DFT results

DFT (LDA) gives gallium phosphide a theoretical bandgap energy of 1.40 eV. Experimentally, GaP (F-43m) has a band gap of 2.26 eV (approximate).
DFT-PBE predicts that WMo7Ir5Pt3 in Pm (-1% uniaxial strain parallel to [001]) has a theoretical bandgap energy of 0.00 eV.
HSEsol predicts that a sheet of Sn2Pt2S4Te3Se (+1.5% uniaxial strain along a shortest lattice vector) (remark: doubtful: the step to a band edge, which was taken from another method's bands, may not hold here) has a theoretical bandgap energy of 0.00 eV.
HSE03 predicts that CaCo2O4 in Fd-3m has a theoretical bandgap energy of 3.91 eV.